DFT results

compound	space group	case	method	remark	maximum zone-center phonon frequency (no LO-TO splitting) [cm⁻¹]
SrBeSbH	P3m1, #156	-1.5% uniaxial strain along [0001]	hybrid DFT (HSE06)	without LO-TO splitting	1525